| crystal | case | theory | nearest Ni neighbour distance from the Ti solute [Å] | nearest Al neighbour distance from the Ti solute [Å] | Bader partial charge of the Ti impurity atom [e] | μ_Hirshfeld(Ti solute) [Bohr magnetons] | titanium solute atomic volume from Voronoi analysis [Å³] |
|---|---|---|---|---|---|---|---|
| Ti occupying a Ni site at the coincidence-site-lattice Σ9 (221)[1-10] symmetric tilt boundary in CsCl-type NiAl | ground-state solute position, one solute per 0.74 nm² of boundary | r²SCAN | 2.48 | 2.57 | 1.04 | 0.00 | 13.1 |